DFT results

* monoclinic NaSb(PO$_{4}$)$_{2}$ (space group C2/m): r2SCAN+rVV10 calculated density 3.77 g/cc, energy above the lowest-energy combination of other phases 9 meV atom⁻¹, cohesive energy (E$_{coh}$) 4.99 eV per atom
* Ca2Ti3O8 (space group C2/m), (100) surface, atoms: as cut, against: water: HSE06, as a correction to r2SCAN+rVV10 ionization energy I from DFT-HSE06 2.60 eV, EA (HSE06) -1.83 eV
* orthorhombic Ni$_{3}$IrGe$_{2}$ (space group Pmc2$_{1}$): r2SCAN compression modulus 211 GPa
* monoclinic ordered Hg$_{0.5}$Cd$_{0.5}$O (space group C2/m): r2SCAN modulus of rigidity 14 GPa, Young modulus 39 GPa
* tetragonal Ag$_{4}$SnTe$_{5}$ (space group I$\bar{4}$), V$_{Ag}$ (q = 0) center: r2SCAN+rVV10 change in net spin moment caused by a single vacancy 0.00 μB
* rhombohedral CaMnZr$_{2}$O$_{6}$ (space group R3): r2SCAN+U calculated density 4.78 g/cc, energy above the lowest-energy combination of other phases 32 meV atom⁻¹
* hexagonal Zr$_{2}$GeN (space group P6$_{3}$/mmc): PBEsol cell volume per atom 15 A^3/atom
* triclinic Ba$_{4}$Pt$_{3}$O$_{9}$ (space group P1): HSE06 E$_{form}$ -1.8 eV per atom
* (210) orthorhombic La$_{2}$Ni surface (space group Pnma), no spin: r2SCAN workfunction 2.9 eV
* spinel CdIn$_{2}$S$_{4}$, V$_{In}$ (q = 0) center: r2SCAN change in net spin moment caused by a single vacancy 1 μB
* monoclinic KAlTe$_{2}$ (space group C2/c): r2SCAN+rVV10 cell volume per atom 35 A^3/atom
* tetragonal Ta$_{3}$Si$_{2}$ (space group P4/mbm): r2SCAN E$_{form}$ -0.6 eV per atom
* (11$\bar{2}$) monoclinic AgCd$_{2}$GaSe$_{4}$ surface (space group Cm): r2SCAN+rVV10 specific surface energy 0.5 J/m²
* FeAl2O4 (space group I41/amd): r2SCAN+U modulus of rigidity 86 GPa, Young modulus 227 GPa; vs experiment: FeAl2O4 (hercynite, spinel, Fd-3m): shear modulus 84.5 GPa (single crystal, 298 K)
* (100) monoclinic PbHg$_{2}$I$_{6}$ surface (space group C2/c): r2SCAN+rVV10 semilocal EA 4.34 eV, semilocal ionization energy 6.34 eV
* orthorhombic MgGa$_{2}$SiN$_{4}$ (space group Pmn2$_{1}$): HSE06 net magnetization 0.0 μB/atom
* HgCd2Te2S (space group Cmc21): r2SCAN+rVV10 E$_{form}$ -0.4 eV per atom
* monoclinic NiPtSi$_{2}$ (space group P2$_{1}$/m), P$_{i}$ center: r2SCAN relaxation volume Ω$_{rel}$ of an interstitial phosphorus atom 17.5 Å³, change in total magnetic moment of the cell on adding one P atom 0.00 μB
* rhombohedral Ti$_{2}$PSe$_{2}$ (space group R$\bar{3}$m): r2SCAN+rVV10 modulus of rigidity 34 GPa, Young modulus 84 GPa
* cubic FeTe$_{2}$ (space group Pa$\bar{3}$): r2SCAN net magnetization 0.0 μB/atom
* W, dilute Nb impurity: r2SCAN ΔH$_{sol}$(Nb on W site) -0.34 eV, ΔH$_{sol}$(Nb on W site) at saturation -0.04 eV, relaxation volume of Nb on the W site 1.7 Å³, Nb–vacancy binding energy for Nb on the W site 0.00 eV
* tetragonal MgHgSi$_{2}$P$_{4}$ (space group I$\bar{4}$), B$_{i}$ center: r2SCAN, against HSE06's band edges donor ionisation energy (E$_{C}$ − E$_{D}$) 0.69 eV, deepest defect level measured from the nearest band edge 0.69 eV
* (105) orthorhombic Sc$_{5}$SbSe$_{4}$ surface (space group Immm): r2SCAN workfunction 3.3 eV
* (001) orthorhombic ordered Bi$_{2}$Se$_{1.5}$S$_{1.5}$ surface (space group Pmc2$_{1}$): r2SCAN+rVV10 semilocal EA 4.23 eV, semilocal ionization energy 5.63 eV